First-principles data

Task: estimate the HSE result for a Fe substitutional (Fe$_{\mathrm{C}}$) in diamond (carbon) (charge -1, spin 1/2, about C3v symmetry, nucleus: C with 4 C at 1.54 to 1.55 Å, 3.04 Å from the atom with the most spin, mean of 3 alike).
Answer: ¹³C isotropic hyperfine parameter a$_{iso}$ 4.38 MHz, ¹³C anisotropic hyperfine parameter b (A∥ = a + 2b) 0.76 MHz, site spin magnetisation (Voronoi-cell integration) 0.002 electrons and s-projected spin magnetization within the atom's PAW sphere 0.001 electrons

Q: What does LAK on r2SCAN geometries give for a Ga atom (with a share of the trapped electrons; neighbours O at 1.92, 1.97 and 2.11 Å; nearest metal Ga at 2.85 Å; 3.16 Å from the defect) at interstitial H (charge -1; as a hydroxyl; nearest metals Ga at 2.5 Å, Ga at 2.5 Å, Ga at 2.7 Å, Ga at 3.2 Å and Ga at 3.2 Å) in am-Ga$_{2}$O$_{3}$ (remark: such values missed their lab check; a learned potential made the glass; metals trap two of the electrons)?
A: The ⁷¹Ga C_Q is -34.3 MHz and the EFG asymmetry parameter η is 0.58.

Q: What does r²SCAN give for the Al vacancy next to the N vacancy (V$_{\mathrm{Al}}$–V$_{\mathrm{N}}$) in w-aluminum nitride (total magnetic moment 1 μB for q = -1 and 0 μB for q = -2) (remark: such values missed their lab check)?
A: The Franck–Condon relaxation energy in charge state -1 after a vertical transition from charge state -2 is 0.62 eV, the Huang-Rhys parameter for charge state -1, from the relaxed geometry of charge state -2 is 13, the effective vibrational energy ħΩ of the charge -1 state along the -1/-2 configuration coordinate is 37 meV, the Franck–Condon relaxation energy in charge state -2 after a vertical transition from charge state -1 is 1.14 eV, the Huang-Rhys parameter for charge state -2, from the relaxed geometry of charge state -1 is 23 and the effective vibrational energy ħΩ of the charge -2 state along the -1/-2 configuration coordinate is 45 meV.

Q: What does dielectric-dependent r2SCAN hybrid on r2SCAN geometries give for F interstitial at the perfect screw (0°) dislocation in germanium (Ge) (space group Fd$\bar{3}$m, no. 227) (Burgers vector 1/2⟨110⟩, line along ⟨110⟩, core structure: glide set, reconstructed with a double period, one defect per 16.1 Å of line) (remark: the same calculation in r2SCAN missed its lab check in Si; an electronic state is unsure)?
A: The E$_{b}$ to the dislocation, attraction positive, E$_{F}$ − E$_{VBM}$ = 48% of E$_{g}$, q = +1 at the core and -1 in the bulk is 0.82 eV.

Q: What does r2SCAN-D4//rev-vdW-DF2 give for solid Yb(C2H12B2N)2(thf)2 (C2H12B2N has SMILES [BH3-][N+]([BH3-])(C)C) (molecular crystal, space group P21/c, 4 formula units per primitive cell) (remark: the same calculation in rev-vdW-DF2 missed its lab check on differences between like compounds; the crystal's bond lengths may be wrong, to judge by measurements)?
A: The E$_{sub}$ (no ZPE or thermal corrections) is 129.6 kJ mol⁻¹, the approximate solid-to-gas enthalpy change at 298 K (static energy change − 2RT) is 124.6 kJ mol⁻¹ and the D4 contribution to ΔE$_{sub}$ (static) is 78.6 kJ mol⁻¹.

Task: estimate the r²SCAN result for a Ga atom (with a share of the trapped electrons; neighbours O at 1.88, 1.89, 2.17 and 2.28 Å; nearest metal Zn at 2.30 Å; 2.79 Å from the defect) at an O vacancy holding one H (charge -1; as H on metal; the missing O was bonded to 3 Ga; nearest metals Ga at 1.5 Å, Ga at 2.0 Å, Zn at 2.7 Å, Ga at 2.8 Å and Zn at 3.4 Å) in amorphous GaZnO_x (Ga/Zn = 2/1) (remark: a learned potential made the glass; metals trap two of the electrons).
Answer: defect-induced increase in the s-electron population of the atom's sphere 0.12

Q: What does DD-PBE0 on r2SCAN geometries give for Pt_i in a-SiN:H ([H] = 20 at.%) (net charge 0, mean of the cells) (remark: not checked against measurements; the glass is a bond-switching model)?
A: The migration barrier over 10 Å from the lowest-energy site is 3.34 eV.

Task: estimate the HISS result for Ti on Si's site next to interstitial H in 4H-SiC (space group P63mc) (on the quasi-cubic site of Si, net spin 0 μB at charge +1 and 1 μB at charge 0) (remark: one charge is never the lowest (negative U); one vibration describes it poorly; from an extrapolated curve; such barriers missed their lab check, and real ones can be far lower).
Answer: classical electron trapping barrier from configuration-coordinate potential energy curves, defect charge +1 before capture 0.59 eV

Q: What does rev-vdW-DF2 give for the reaction N2H4* → NH2NH* + H* on Ir(211) precovered with 1.6 (Cp) per nm² (1.82 nm² cell) (remark: this method missed its lab check on clean surfaces' barriers; the clean surface's cell may differ in width)?
A: The coverage-induced shift of the transition-state energy from its clean-surface value, both relative to the gas phase is 0.38 eV.

Q: What does HSE give for a Ni interstitial defect (Ni$_{\mathrm{i}}$) in BiSbTe$_{3}$ (space group P2/m, no. 10) (chemically ordered alloy) (remark: a lower state may be missing; a further charge may be stable; a charge may not be stable; this method missed its lab check)?
A: The most positive stable charge state is 2 e.

Task: estimate the DD-PBE0 on r2SCAN geometries result for Mg_i in amorphous Zn$_{2}$SiO$_{4}$ (ensemble mean over amorphous models, lowest-energy site in each) (remark: not checked against measurements; a learned potential made the glass; charge or spin leaves the guest in some cells; a charge between them is left out, as it didn't stay on the guest).
Answer: E(2+/0) - E$_{VBM}$ 4.25 eV

Task: estimate the ωB97M-V/SMD//B3LYP-D4 result for the aqueous oxidation of the Si-H bond of Si-H on the dimer of a nine-atom cage cut from Si(100) and capped with H (a cluster model of silicon) by H2O2 with NH3 (stepwise oxidation mechanism, with 3 additional explicit waters, etchant as a preformed complex at 1 M) (remark: this method missed its lab check; the change with temperature is unreliable; probably too high, as this functional overestimates saddles with a long O-O bond).
Answer: overall free-energy barrier ΔG‡ (80 °C, largest climb from the reactants or any earlier minimum) 127.9 kJ mol⁻¹ and log10 k (Eyring, per bond, k in s⁻¹, 80 °C, 1 M preassociated etchant) -6.0

Task: estimate the HSE result for an O vacancy with added 2 H near the interface of amorphous ZrO2 on amorphous SiO2 (0.3 Å into the amorphous ZrO2 from interface 1) (remark: one site in one model).
Answer: net magnetic moment (spin only) in charge state -1 1 μ_B and highest Hirshfeld atomic spin density, on Zr, q = -1 0.35 μ_B

Q: What does LAK on r2SCAN geometries give for an In atom (bonded to 5 O; 3.96 Å from the defect) at an O vacancy (charge +2; the missing O was bonded to 1 In and 2 Ga; nearest metals Ga at 1.7 Å, In at 2.4 Å, Ga at 2.9 Å, Ga at 3.0 Å and In at 3.4 Å) in amorphous In-Ga-Zn oxide (In:Ga:Zn = 3:2:1) (remark: such values missed their lab check, which had only other elements; a learned potential made the glass; includes a lasting rearrangement of the glass)?
A: The ¹¹⁵In nuclear quadrupole coupling constant (C_Q) is -185 MHz.

Q: What does rev-vdW-DF2 give for the reaction 1.085 W(s) + O3(g) → 0.06383 W17O47(s) (remark: not checked against measurements)?
A: The reaction energy (electronic) is -10.59 eV, the free energy change of the reaction at 200 °C, 1 bar of each gas is -9.59 eV, the free energy change of the reaction at 300 °C, 1 bar of each gas is -9.39 eV and the free energy change of the reaction at 400 °C, 1 bar of each gas is -9.20 eV.

Task: estimate the rev-vdW-DF2 result for the Langmuir–Hinshelwood step HI* + Cl* → HCl* + I* on the (0001) surface of Ru precovered with 5.9 Cl per nm² (periodic surface cell of 1.02 square nanometres) (remark: not checked against measurements).
Answer: ΔE of reaction with adsorbates at infinite separation -0.52 eV

Q: What does r²SCAN give for polar o-Hf$_{0.5}$Zr$_{0.5}$O$_{2}$ co-doped on the cation sublattice with Y (6.25%) and Ta (6.25%) (Hf$_{14}$Zr$_{14}$Y$_{2}$Ta$_{2}$O$_{64}$ SQS (one configuration), (001) film strained biaxially by 0%, collective polarization reversal with role reversal of polar and spacer layers) (remark: the same calculation in r2SCAN+rVV10 missed its lab check; real films switch at far lower fields)?
A: The forward intrinsic coercive field (maximum-slope estimate from the switching path) is 12.1 MV/cm and the intrinsic switching field from the maximum slope of the energy path, backward is 11.1 MV/cm.

Q: What does one-shot HSE06 on r2SCAN+rVV10 orbitals and geometries give for a free-standing (001) film of 6 cation layers cut from monoclinic (P21/c) HfO2 (2×1 cell, bare, doped with 2 Nd for Hf and 1 O vacancy per 53 Å² cell, dopants in the middle layers) (remark: not checked against measurements; the doped film is only metastable)?
A: The Nd solution energy with hexagonal Nd$_{2}$O$_{3}$ as source and monoclinic HfO$_{2}$ as sink is 0.828 eV per Nd.

Q: What does r2SCAN + T-matrix and Boltzmann transport give for Pt replacing Ga (Pt$_{\mathrm{Ga}}$) in indium gallium zinc oxide (ZnInGaO$_{4}$) (space group R3m, no. 160) (orientation-averaged, ordered approximant, defect charge state q = -1 with Pt off-center, free-carrier scattering not included) (remark: this method missed its lab check on dopants that give free carriers; the defect's scattering is probably a little low; the real, disordered material conducts heat much less well)?
A: The threshold defect concentration (10% decrease in lattice thermal conductivity κ$_{lat}$, 300 K) is 1.8e+19 per cm³ and the threshold defect concentration (50% decrease in lattice thermal conductivity κ$_{lat}$, 300 K) is 3.6e+20 per cm³.

Task: estimate the r2SCAN+rVV10 on rev-vdW-DF2 geometries result for an ordered monolayer of the alkyne C12H5F17 (R-C≡CH → RCC* + ½ H2, R = 1H,1H,2H,2H-perfluorodecyl) on clean aluminum (111) surface (remark: not checked against measurements; a thicker slab binds a little more weakly; a small difference, which magnifies errors).
Answer: reaction energy per additional molecule as coverage goes from 2.42 to 2.90 nm⁻² (negative if favourable) -0.9 eV and reaction energy per additional molecule as coverage goes from 2.90 to 3.63 nm⁻² (negative if favourable) -1.0 eV

Task: estimate the optB88-vdW on rev-vdW-DF2 geometries result for an ordered monolayer of the phosphonic acid C8H19O3P (R-PO(OH)2 → RPO3H* + ½ H2, R = octyl) on clean nickel (111) surface (grafting density 4.81 molecules/nm², 1 per simulation cell) (remark: this kind of calculation missed its lab check; such changes were mostly too negative; noisy by about 0.05 eV).
Answer: overlayer-induced change in work function ΔW -1.21 eV

Q: What does r²SCAN give for B replacing Ga next to Mn replacing Ga (B$_{\mathrm{Ga}}$–Mn$_{\mathrm{Ga}}$) in wurtzite gallium nitride (space group P6$_{3}$mc, no. 186) (lowest-energy configuration for each charge state) (remark: not checked against measurements)?
A: The E(+/0) - E$_{VBM}$ is 0.81 eV, the rate of change with pressure of E$_{T}$ − E$_{V}$ for the (+1/0) level is 8 meV/GPa and the pressure derivative of the (+1/0) level depth below the conduction-band minimum is 28 meV/GPa.

Q: What does transition-state theory with Eckart tunneling on PW6B95-D3(BJ)//ωB97X-D3(BJ) give for the oxidative addition reaction Ir(Me-amd)(CO)$_{2}$(g) + HI(g) → IrH(Me-amd)I(CO)$_{2}$(g) (Me-amd: N,N'-dimethylacetamidinate) (remark: the same calculation in ωB97M-V missed its lab check on rates; overstated, as the saddle lies below the reactants; may be far slower at low pressure)?
A: The log₁₀ of the rate coefficient in cm³ molecule⁻¹ s⁻¹ at 100 °C in the high-pressure limit is -13.9, the log₁₀ of the rate coefficient in cm³ molecule⁻¹ s⁻¹ at 200 °C in the high-pressure limit is -14.0, the log₁₀ of the rate coefficient in cm³ molecule⁻¹ s⁻¹ at 300 °C in the high-pressure limit is -14.0 and the log₁₀ of the rate coefficient in cm³ molecule⁻¹ s⁻¹ at 400 °C in the high-pressure limit is -13.9.

Q: What does ωB97X-D3(BJ) give for the reactant complex of the gas-phase ligand exchange NiCl2 + Si(CH3)3(N(CH3)2) → Ni(N(CH3)2)Cl + SiCl(CH3)3 (triplet multiplicity)?
A: The ΔS(298 K, 1 bar) relative to separated reactants is -173.2 J/(mol K), the Hirshfeld fragment charge (first reactant) is -0.26 e and the net spin population on the first reactant fragment is 1.91.

Q: What does GGA-PBEsol give for polar orthorhombic (Pca21) ZrO2 with Sc on 3.12% of the cation sites and H on 1.56% of the anion sites (stress-free, one quasi-random Zr31ScO63H cell, uniform polarization reversal with the polar and spacer layers swapping roles) (remark: not checked against measurements; another path to the same state is lower)?
A: The ferroelectric switching barrier is 113.0 meV per formula unit.

Q: What does HISS give for a silicon vacancy (V_Si) in the vicinity of the Si(001)-Si$_{3}$N$_{4}$ interface (z = 1.2 Å into Si, with z = 0 at interface 1) (remark: one site in one model; shallow levels aren't counted; includes a wider rearrangement of the stack; the carrier is trapped on other atoms nearby; its rebonding leaves an atom further out short of a bond)?
A: The stable charge state at the Si VBM is 0.00 e and the charge state of lowest formation energy at the Si conduction band minimum is -2 e.

Q: What does DD-RSH-CAM give for Rh replacing Ba (Rh$_{\mathrm{Ba}}$) in rhombohedral barium titanate?
A: The Rh–O nearest-neighbour bond length for charge 0 is 1.99 Å, the off-centre displacement of the Rh atom at charge 0 is 1.40 Å, the Rh–O nearest-neighbour bond length for charge -1 is 2.06 Å and the off-centre displacement of the Rh atom at charge -1 is 1.63 Å.

Q: What does GGA-PBEsol give for the band of the Si-N stretch of NH2 bonded to Si (2 modes per cell) at the reacting site before the step N-H* + SiMe3Cl → N-SiMe3* + HCl on β-Si3N4(0001) with 6.0 NH2 and 6.0 NH per nm² (1.5 nm² cell)?
A: The average bond length for the stretching mode is 1.732 Å.

Task: estimate the DD-PBE0 on HSE06 geometries result for C replacing O next to Hf replacing Zr (C$_{\mathrm{O}}$–Hf$_{\mathrm{Zr}}$) in monoclinic zirconia (charge +1, spin 1/2, on the O site with 3 Zr at a mean 2.09 Å, about C1 symmetry, nucleus: Zr with 7 O at 2.07 to 2.25 Å, 3.06 Å from the atom with the most spin) (remark: the isotropic part is numerically unsure by about 3 MHz; the isotropic part lacks core polarization).
Answer: isotropic component of the ⁹¹Zr hyperfine tensor -5.51 MHz

Q: What does RPBE//r2SCAN+rVV10 give for the reaction Sn-O-H* + SiH(NMe2)3 → Sn-O-SiH(NMe2)2* + HNMe2 (next cycle's ligand exchange; following O-H* + SnCl4 → O-SnCl3* + HCl and then O-SnCl3* + H2O → O-SnCl2(OH)* + HCl and then O-SnCl2(OH)* + H2O → O-SnCl(OH)2* + HCl and then O-SnCl(OH)2* + H2O → O-Sn(OH)3* + HCl; the grafted Sn is bonded to one O and one OH of the surface) on α-cristobalite SiO$_{2}$(101) slab with 4.9 single Si–OH groups per square nanometer of surface (computational cell spanning 1.63 nm^2) (remark: not checked against measurements; the starting surface has a lower form)?
A: The reaction energy from separated reactants to separated products is -0.69 eV, the ΔE from infinitely separated reactants to infinitely separated products for the best of the sites tested is -0.64 eV, the ΔE (separated reactants → adsorbed products, before desorption) is -0.47 eV and the desorption energy of the gaseous byproduct is -0.22 eV.

Task: estimate the ωB97M-V//r2SCAN+rVV10 result for the reaction C2H5* + H* → C2H6(g) (recombinative desorption) at two top atoms that face each other across a trough (Ga-C2H5 and As-H) on otherwise clean (110)-oriented GaAs surface (1.35 nm² simulation cell) (remark: not checked against measurements).
Answer: E$_{rxn}$ to fully separated products -0.54 eV, pre-desorption reaction energy (to adsorbed products) -0.86 eV and desorption energy E$_{des}$ (gaseous product) 0.31 eV

Task: estimate the r2SCAN+rVV10 result for the reaction Si-O + HCl → Si-Cl + H-O of one molecule with one Si-O bond in amorphous Si$_{40}$O$_{40}$N$_{18}$C$_{10}$H$_{14}$ cell representing SiOCN with 11 at.% H (at a typical Si–O–Si linkage of 142°, breaking bond 1.6 Å, target Si bonded to 4 O, leaving O to 2 Si) (remark: the glass is a bond-switching model; the attacked bond doesn't fully break).
Answer: transition-state ΔZPE with respect to the free molecule and the bare glass 0.11 eV and ΔZPE of reaction (vs. free molecule + bare glass) 0.13 eV